Calculated properties

| Crystal | Symmetry | System | Functional | Remark | Electron work function [eV] |
|---|---|---|---|---|---|
| AgAs2 | P2_1/c | (001) face, 7.7 Å thick film | r2SCAN | - | 5.01 |
| MnSnSe4 | C2/m | 2D sheet, 1 ML | LDA | doubtful | 5.78 |
| VW2Ge3Si3 | I4mm | (110) face, 9.1 Å thick film | HSE06 | - | 4.30 |
| VMoFe2 | P4/mmm | (110) surface, 3.9 Å film | BLYP+SOC | doubtful | 3.81 |
| Ti2Bi | I4/mmm | (100) surface, 10.2 Å film | r2SCAN+SOC | - | 3.99 |
| Zr3N | R-3c | (10-10) face, 8.1 Å thick film | PBEsol | - | 3.13 |
| ZrPtCuAl | F-43m | (110) face, 6.7 Å thick film | r2SCAN | - | 4.17 |
| Zr2Ti2C3 | C2/m | (010) surface, 8.1 Å film | r2SCAN | - | 3.08 |
| TaTcIrAl | F-43m | (110) face, 13.1 Å thick film | LDA | - | 4.90 |
| CaAuBi2 | I4/mmm | (100) face, 9.4 Å thick film | HSE06 | - | 3.85 |
| Sc2PdCu2 | P4/mbm | (101) face, 12.3 Å thick film | r2SCAN+rVV10 | - | 3.29 |
| Heusler ZrNi2Ga | - | (110) face, 8.5 Å thick film | r2SCAN | - | 3.83 |
| YScCu | P4/nmm | (100) face, 11.1 Å thick film | HSE06 | - | 2.70 |
| Ru2AlSi | P4/mmm | (110) face, 6.2 Å thick film | r2SCAN | - | 4.75 |
| Pt3Zn2 | - | (0001) surface slab, parent-cubic {111} orientation, with a thickness of about 11 Å | r2SCAN | - | 5.11 |
| CaLa4N4 | I4/m | (100) face, 8.2 Å thick film | v2-sregTM | - | 2.11 |